Simulation summary

* monoclinic HfO₂ (P2₁/c), (In(Hf) + Mg(Hf)) complex, charge -1, atom: O with 1 O at 1.50 Å, 1 Mg at 2.06 Å and 1 Hf at 2.21 Å, 2.1 Å from the defect: HSE06 ΔSCF on r2SCAN geometries (remark: such values missed their lab check) O 1s binding energy shift with respect to the corresponding site in the pristine bulk 2.07 eV, O 1s XPS chemical shift vs. the mean of all oxygen sites in the defect-free crystal 1.81 eV
* diamond cubic Si, (Au(Si) + N(Si)) complex, net spin 2 μB at charge 0 and 1 μB at charge -1: HISS (remark: the spin is unsure; such values missed their lab check) lattice relaxation energy in charge state 0, starting from the relaxed structure of charge state -1 0.19 eV, dimensionless Huang–Rhys coupling constant S for the defect relaxing in charge state 0 from its charge -1 geometry 11, effective mode energy in charge state 0, one-dimensional 0/-1 configuration coordinate 16 meV, lattice relaxation energy in charge state -1, starting from the relaxed structure of charge state 0 0.16 eV, dimensionless Huang–Rhys coupling constant S for the defect relaxing in charge state -1 from its charge 0 geometry 11, effective mode energy in charge state -1, one-dimensional 0/-1 configuration coordinate 15 meV
* 9.7 nm⁻² geminal-silanol α-quartz SiO₂(0001) modified by 4.2 nm⁻² HCl, recoil ejection of Cl from the surface, kick along the outward normal to the Cl atom, which has no covalent bonds to the surface and lies 1.03 Å below the highest atom, 1.44 nm² cell at 0 K, one trajectory after a recoil of 2.07 eV, the departing fragment being the kicked atoms with any ligands that hung on them, less any that have broken away: r2SCAN molecular dynamics (remark: may be off, as the trajectory didn't conserve energy well) kinetic energy of the leaving fragment in the normal direction, t = 16.3 fs 1.79 eV, kinetic energy of the leaving fragment in the normal direction, t = 32.8 fs 1.44 eV, kinetic energy of the leaving fragment in the normal direction, t = 52.3 fs 1.14 eV, kinetic energy of the leaving fragment in the normal direction, t = 73.3 fs 0.81 eV, kinetic energy of the leaving fragment in the normal direction, t = 98.8 fs 0.67 eV, kinetic energy of the leaving fragment in the normal direction, t = 125.8 fs 0.56 eV
* MoBr₄ adsorbate on the silicon-terminated (110) face of Mo₃Si already covered by 8.9 additional silicon atoms per square nanometer, 1.35 nm² cell: r2SCAN+rVV10//rev-vdW-DF2 (remark: the same calculation in rev-vdW-DF2 missed its lab check on clean surfaces; an adsorbed state may be short-lived) ΔE_ads (negative for stable adsorption) -2.61 eV
* amorphous Al₂O₃ with 7.2 × 10¹⁴ F atoms/cm², etch step *AlF2 + *O + HF(g) + H2O(g) → *AlF2-F + *O-H + H2O(g), where F is shared with Al (HF splitting its H-F bond over AlF2 and O, with H2O as the proton's relay), at a site with one Al that starts bonded to F at 1.65, F at 1.72, O at 1.79 and O at 1.82 Å, 1.11 nm² cell: RPBE//r2SCAN+rVV10 (remark: not checked against measurements; a better way to the gas may need less; one patch of a glass that a learned potential made; one site of one small amorphous model; other bonds change too; the surface is metastable, as it has a lower form) desorption energy of the gas-phase product 0.16 eV
* gaseous GeMe3(SiH3), name: trimethyl(silyl)germane: G0W0@ωB97X-D3(BJ)//ωB97X-D3(BJ) ionisation energy of occupied level 1, counted from the highest, degenerate levels grouped 9.7 eV, ionisation energy of occupied level 2, counted from the highest, degenerate levels grouped 10.6 eV, ionisation energy of occupied level 3, counted from the highest, degenerate levels grouped 12.4 eV, ionisation energy of occupied level 4, counted from the highest, degenerate levels grouped 13.9 eV, ionisation energy of occupied level 5, counted from the highest, degenerate levels grouped 14.4 eV, ionisation energy of occupied level 6, counted from the highest, degenerate levels grouped 15.8 eV
* a free-standing (-111) film of 6 cation layers cut from monoclinic (P21/c) Hf0.5Zr0.5O2, Hf and Zr in alternate planes, bare, doped with 1 Ta for Hf and 1 N for O per 44 Å² cell, dopants in the outermost cation layer: one-shot HSE06 on r2SCAN+rVV10 orbitals and geometries (remark: the same calculation in r2SCAN+rVV10 missed its lab check) E_seg relative to the middle of the film (negative means favorable) -0.447 eV per Ta
* amorphous In-Ga-Zn oxide (In:Ga:Zn = 5:1:3), Zn atom (bonded to 4 O; 3.49 Å from the defect) at an O vacancy holding one H (charge +1; as H on metal; the missing O was bonded to 1 In, 1 Ga and 1 Zn; nearest metals Ga at 1.7 Å, Zn at 1.8 Å, In at 2.3 Å, Zn at 3.4 Å and In at 3.5 Å): HSE06 on r2SCAN geometries (remark: such values missed their lab check; a learned potential made the glass) zinc-67 quadrupolar coupling C_Q -23.7 MHz
* amorphous Ga-Zn oxide (Ga:Zn = 2:1), O atom (bonded to 2 Ga and 1 Zn; 3.46 Å from the defect) at an O vacancy holding one H (charge -1; as H on metal; the missing O was bonded to 2 Ga and 1 Zn; nearest metals Ga at 1.4 Å, Zn at 1.8 Å, Ga at 2.2 Å, Ga at 3.1 Å and Ga at 3.2 Å): HSE06 on r2SCAN geometries (remark: such values missed their lab check; a learned potential made the glass; metals trap two of the electrons) oxygen-17 quadrupolar coupling C_Q 5.08 MHz
* Si monovacancy near the interface between Al₂O₃ and Si(001), 8.6 Å into the Si from interface 1, the upper (001) face of Si against Al2O3, at a site bonded to 4 Si: hybrid DFT (HSE06) (remark: one site in one model; one charge is only metastable; a nearby site is lower; a lower state of another sort isn't counted; this method missed its lab check) Fermi energy relative to the Si VBM at which charge states +2 and +1 are equally stable -0.29 eV, CTL (+2/+1) depth below the Si CBM 1.42 eV, ε(+2/+1) − E_VBM, a-Al₂O₃ 1.92 eV, conduction band minimum of amorphous Al₂O₃ minus the (+2/+1) charge transition level 3.51 eV
* In at the Σ9 (114)[1-10] symmetric tilt grain boundary in fcc Cu, one solute atom per 1.08 nm²: DFT (r2SCAN) (remark: only its sign was checked against measurements) Rice-Wang embrittlement energy per solute atom, signed negative for embrittlers and positive for cohesion enhancers, solute at its lowest-energy site on either fracture surface -0.73 eV, solute-induced change in work of separation, with the solute at its most stable site on either fracture surface -0.11 J m-2
* gaseous iPrNH2, name: isopropylamine: binary-encounter-Bethe (BEB) theory on G0W0 levels//ωB97X-D3(BJ) (remark: this method missed its lab check) maximum total EI cross section 11.7 Å²
* water-induced Si–Ge bond scission in aqueous SiH₂(GeH₃)-GeH₃ (a molecular model of SiGe), 1 further explicit water, in pure water, an alternative to the lowest path found, direct path with no adduct: r2SCAN-D4/SMD//B3LYP-D4 (remark: this method missed its lab check; ωB97M-V's barriers for Ge and SiGe are far above those from measured etch rates) activation free energy at 25 °C (largest rise from the reactants or any earlier minimum) 140.2 kJ mol⁻¹
* MgAl2O4 spinel (Fd-3m), Pd on Al's site: DD-RSH-CAM (remark: less sure for a partly filled d or f shell; the host's gap may be too wide) (+/0) defect level above the top of the valence band 4.00 eV, (+/0) defect level below the bottom of the conduction band 5.23 eV, (0/-) defect level above the top of the valence band 4.62 eV, (0/-) defect level below the bottom of the conduction band 4.61 eV, (-/2-) defect level above the top of the valence band 7.10 eV, (-/2-) defect level below the bottom of the conduction band 2.13 eV
* HF-assisted H₂O₂ oxidation of the Si–H bond in Si(SiH₃)₃-H in water (Si cluster model), 3 further explicit waters, etchant at 1 mol/L, its parts already together, one-step oxidation: r2SCAN-D4/SMD//B3LYP-D4 (remark: this method missed its lab check; another saddle is lower in this method) activation free energy at 25 °C (largest rise from the reactants or any earlier minimum) 103.9 kJ mol⁻¹, log10 of the Eyring rate constant per bond (s⁻¹) at 25 °C and 1 M preassociated etchant -5.4
* Si2N2O (Cmc21), O on N's site, net spin 1 μB at charge 0 and 0 μB at charge -1, in a metastable form at charge -1: HSE06 + one-dimensional multiphonon theory (remark: one charge is never the lowest (negative U); such values missed their lab check badly, and real capture can be far faster) electron-capture cross section of the 0 charge state at 300 K, direct multiphonon process 9.6e-15 cm², electron-capture cross section of the 0 charge state at 150 K, direct multiphonon process 1.1e-14 cm², electron-capture cross section of the 0 charge state at 450 K, direct multiphonon process 1e-14 cm², direct multiphonon rate coefficient for electron capture at T = 300 K into the defect with initial charge q = 0 1.7e-07 cm³/s, E_a of the electron capture cross section around 300 K, defect initially in charge state 0 0.00 eV